{"formula": "α-aluminum oxide", "sg": "R-3c", "case": "Ag_i, total magnetization (μB): 0 for q = +1, 1 for q = 0", "xc": "r2SCAN", "remark": "the same atoms are lower as another defect; one charge is never the lowest (negative U); this method missed its lab check", "E(+/0) - E_VBM [eV]": 6.11, "E_CBM - E(+/0) [eV]": 1.04}
{"formula": "an O vacancy near the interface of Al-doped HfO2/SiO2 on Si(001)", "case": "0.8 Å into the amorphous SiO2 from interface 2, the first interface of SiO2 with HfO2, total charge 0, reaction: Si-Si + H2O → Si-OH + H-Si", "xc": "HISS + transition-state theory with a kT/h prefactor", "remark": "one path at one site in one model; an end point may not be fully relaxed; may include a change elsewhere in the stack; not checked against measurements", "log10 of the zero-point-energy-corrected forward reaction frequency in Hz (s⁻¹) at 125 °C": -8.0, "log10 of the zero-point-energy-corrected forward reaction frequency in Hz (s⁻¹) at 400 °C": 0.8, "log10 k_−1 (k_−1 in s⁻¹, reverse step, ZPE-corrected) at 125 °C": -26.6, "log10 k_−1 (k_−1 in s⁻¹, reverse step, ZPE-corrected) at 400 °C": -10.2}
{"formula": "reaction Ru(Cp)* → Ru(cyclo[CCHCHCHCH])* + H* on Ru(0001) precovered with 3.9 O per nm²", "case": "simulation cell of 1.02 nm² in the surface plane", "xc": "harmonic transition-state theory on r2SCAN+rVV10//rev-vdW-DF2", "remark": "the same calculation in rev-vdW-DF2 missed its lab check on clean surfaces' barriers; an adsorbate's ring lies on the surface, and has nearly left its metal", "log₁₀(k_−1/s⁻¹), reverse step, per site with θ = 1 for each reacting adsorbate, T = 300 °C": 9.7}
{"formula": "cubic diamond (carbon)", "case": "Co_C, charge -1, spin 1, about C3v symmetry, nucleus: C with 4 C at 1.53 to 1.55 Å, 3.86 Å from the atom with the most spin, mean of 3 alike", "xc": "HSE06", "smallest-magnitude principal value of the ¹³C hyperfine tensor [MHz]": 3.98, "intermediate-magnitude principal value of the ¹³C hyperfine tensor [MHz]": 4.07, "largest-magnitude principal value of the ¹³C hyperfine tensor [MHz]": 5.89, "core-polarization contribution to the ¹³C isotropic hyperfine coupling constant [MHz]": -0.41}
{"formula": "cubic gallium phosphide", "case": "Co_Ga, total magnetization (μB): 2 for q = 0, 3 for q = -1", "xc": "r2SCAN", "remark": "depends on the cell's size; such values missed their lab check", "reorganisation energy λ for q = 0, starting at the q = -1 equilibrium geometry [eV]": 0.06, "Huang-Rhys parameter for charge state 0, from the relaxed geometry of charge state -1": 2.7, "1D effective phonon energy ħΩ, charge 0, 0/-1 CCD [meV]": 18, "reorganisation energy λ for q = -1, starting at the q = 0 equilibrium geometry [eV]": 0.08, "Huang-Rhys parameter for charge state -1, from the relaxed geometry of charge state 0": 3.1, "1D effective phonon energy ħΩ, charge -1, 0/-1 CCD [meV]": 21}
{"formula": "O interstitial in 2:3:1 (In:Ga:Zn) amorphous In-Ga-Zn oxide", "case": "where the defect of charge 0 is a peroxide species, first O coordinated to Ga at 1.97 Å and In at 2.33 and 2.57 Å, second to In at 2.28 and 2.43 Å", "xc": "HISS", "remark": "a learned potential made the glass; not checked against measurements, and a related check on crystals missed; a single hole may be bound too weakly; one site in one model", "E_CBM - E(0/-) [eV]": 1.52, "E_CBM - E(-/2-) [eV]": 1.77, "E(0/-) - E_VBM [eV]": 2.26, "E(-/2-) - E_VBM [eV]": 2.02}
{"formula": "solution-phase reaction Br2 + AlCl2(SbH2)(H2O) → SbH2Br + AlBrCl2(H2O) (solvent: water)", "case": "un-ionized molecules at 1 M in pure water, without explicit solvation", "xc": "ωB97M-V/C-PCM//B3LYP-D4", "remark": "checked against only a few measurements", "ΔG of reaction (25 °C) [kJ mol⁻¹]": -283.2}
{"formula": "Ni2Al3", "sg": "P-3m1", "case": "P_i, P kicks out one Al and occupies its site, P2 partial pressure of 1 bar, neglecting compound formation", "xc": "PBEsol on rescaled r2SCAN geometries", "remark": "not checked against measurements; beyond the dilute limit, so only a formal value", "log10 of the phosphorus solubility (atoms per host atom) at 100 °C": 1.6, "log10 of the phosphorus solubility (atoms per host atom) at 400 °C": -1.2}